DFT results

Formula, Symmetry, Case, experiment, Functional, Result
LiCoRuO4, P4122, -, -, r2SCAN+U, density ρ 5.23 g/cm^3; formation energy ΔEcp relative to the most competing phases 14 meV per atom
CaMg8Tc(CN2)10, "P-3m1, trigonal", -, -, r²SCAN, density ρ 2.73 g/cm^3; formation energy ΔEcp relative to the most competing phases 71 meV per atom; E_coh 5.49 eV per atom; Fermi-level density of states 0.03 per eV per atom
ScCoSn, "P4/nmm, tetragonal", -, -, r²SCAN, density ρ 6.40 g/cm^3; E_coh 4.46 eV per atom; Fermi-level density of states 0.515 per eV per atom
monoclinic WO2, -, -, "density = 10.8 g/cm³ (monoclinic, 298 K), cohesive energy = 6.71 eV per atom (heats of formation)", r²SCAN, density ρ 10.77 g/cm^3; E_coh 6.64 eV per atom; Fermi-level density of states 0.129 per eV per atom
TiIBr, "P3m1, trigonal", -, -, r2SCAN+D4, density ρ 4.65 g/cm^3; formation energy ΔEcp relative to the most competing phases 19 meV per atom
GeV3OS4, "P-1, triclinic", -, -, r2SCAN+rVV10, density ρ 4.15 g/cm^3; formation energy ΔEcp relative to the most competing phases 84 meV per atom; E_coh 5.06 eV per atom; Fermi-level density of states 0.13 per eV per atom
Te10S2O11, Pmn21, no spin, -, r2SCAN+rVV10, density ρ 5.44 g/cm^3; E_coh 3.53 eV per atom; Fermi-level density of states 0.136 per eV per atom
BaInAlSi, P-1, -, -, r²SCAN, density ρ 4.68 g/cm^3; E_coh 3.60 eV per atom; Fermi-level density of states 0.067 per eV per atom
MgV2S3, "R-3c, rhombohedral", -, -, r²SCAN, density ρ 3.76 g/cm^3; formation energy ΔEcp relative to the most competing phases 30 meV per atom; E_coh 4.73 eV per atom
YCu3O3, "P2/c, monoclinic", -, -, r²SCAN, density ρ 5.56 g/cm^3; formation energy ΔEcp relative to the most competing phases 40 meV per atom; E_coh 5.15 eV per atom
Li2Nb3O3, "Cm, monoclinic", -, -, r²SCAN, density ρ 6.20 g/cm^3; formation energy ΔEcp relative to the most competing phases 52 meV per atom; E_coh 5.81 eV per atom; Fermi-level density of states 0.27 per eV per atom
Ni4Pd4Cu, "I4mm, tetragonal", -, -, r²SCAN, density ρ 10.51 g/cm^3; formation energy ΔEcp relative to the most competing phases 40 meV per atom; E_coh 4.32 eV per atom; Fermi-level density of states 0.92 per eV per atom
GaTiIrO5, "Cc, monoclinic", -, -, r2SCAN+U, density ρ 7.69 g/cm^3
KLiV4O8, "C2/m, monoclinic", -, -, r2SCAN+U, density ρ 4.13 g/cm^3
La2FeGe4, "Amm2, orthorhombic", -, -, PBEsol, density ρ 6.98 g/cm^3; Fermi-level density of states 0.58 per eV per atom
Be3N2, "R-3m, rhombohedral", -, "Be3N2 (α, cubic, Ia-3): density = 2.7 g/cm³ (theoretical density)", r²SCAN, density ρ 2.28 g/cm^3; formation energy ΔEcp relative to the most competing phases 669 meV per atom; E_coh 4.75 eV per atom; Fermi-level density of states 0.12 per eV per atom